Computed values

Crystal & Symmetry & Case & Theory & Remark & Defect formation enthalpy ΔH$_{f}$ [eV] \\
\hline
monoclinic N$_{5}$TaW$_{4}$ & Cm & neutral Ta$_{\mathrm{W}}$ defect (site 1 of 2), 30-atom cell, μ$_{i}$ = μ$_{i}$(pure element) & DFT (r2SCAN) & - & -2.4 \\
tetragonal AlGa$_{3}$La$_{2}$Rh$_{4}$ & P$\bar{4}$m2 & neutral Al$_{\mathrm{Rh}}$ defect (site 1 of 3), 30-atom cell, μ$_{i}$ = μ$_{i}$(pure element) & r2SCAN+D3(BJ)-ATM & - & 1.2 \\
rhombohedral Cd$_{3}$HgS$_{7}$Zn$_{3}$ & R3m & neutral V$_{\mathrm{S}}$ defect (site 3 of 7), 42-atom cell, μ$_{i}$ = μ$_{i}$(pure element) & r2SCAN+D3(BJ)-ATM & doubtful: it includes the strain energy of another functional's geometry & 2.2 \\
rhombohedral Ag$_{3}$K$_{3}$Sb$_{2}$ & R$\bar{3}$m & neutral K$_{\mathrm{i}}$ defect, 32-atom cell, μ$_{i}$ = μ$_{i}$(pure element) & PET-OMat-S (machine-learned potential) & - & 0.6 \\
tetragonal GeSi$_{7}$Sn$_{8}$ & P$\bar{4}$ & neutral V$_{\mathrm{Sn}}$ defect (site 1 of 4), 32-atom cell, μ$_{i}$ = μ$_{i}$(pure element) & rVV10 & doubtful: it includes the strain energy of another functional's geometry & 2.8 \\
tetragonal SnTi$_{8}$ & I4/mmm & neutral V$_{\mathrm{Ti}}$ defect (next to 1 Sn and 11 Ti), 27-atom supercell, Sn-rich conditions & hybrid DFT (HSE06) & doubtful: it includes the strain energy of another functional's geometry & 2.6 \\
trigonal AlMn$_{8}$Ti$_{3}$ & P3m1 & neutral V$_{\mathrm{Ti}}$ defect (next to 1 Al, 12 Mn and 3 Ti), 36-atom cell, μ$_{i}$ = μ$_{i}$(pure element) & MS-B86bl & doubtful: it includes the strain energy of another functional's geometry & 4.2 \\
cubic Ba$_{2}$NbO$_{6}$Ti & Fm$\bar{3}$m & neutral V$_{\mathrm{Nb}}$ defect, 40-atom cell, μ$_{i}$ = μ$_{i}$(pure element) & DFT (r2SCAN) & - & 6.6 \\